DFT results

r2SCAN+rVV10 run on m-HfO2(-111)-supported Fe_3 cluster (bare support), lowest heaped or upright form finished: minimum Fe-Fe interatomic distance in the cluster = 2.22 Å, shortest distance to a surface O atom = 1.88 Å, cluster charge by Bader (QTAIM) partitioning = 0.40 e, cluster-projected net spin moment, Hirshfeld scheme = 8.4 Bohr magnetons, adhesion energy of the cluster to the support, without cluster relaxation energy (positive = attractive) = 3.34 eV